{"formula": "HfTiPt3", "sg": "Cmcm, #63", "xc": "LDA", "remark": "doubtful: it includes the strain energy of another functional's geometry", "alloy formation enthalpy from the I4/mmm parent compounds Hf2Pt3 and Ti2Pt3 [meV/atom]": 5.107}